Calculated properties

[r²SCAN+D3(BJ)] Na2YBiO4 (P2/m): lowest ω_opt(Γ) (< 0 if imaginary) = 47.29 cm⁻¹, average electronic part of the relative permittivity = 4.194, static refractive index n(0) averaged over directions = 2.048
[DFT-PBEsol] monoclinic BiSrBS4 (C2/m), biaxial ε_∥ = +2.4%, (100) plane: E_strain = 6.176 meV atom⁻¹, mean biaxial stress (tension positive) = 1.705 GPa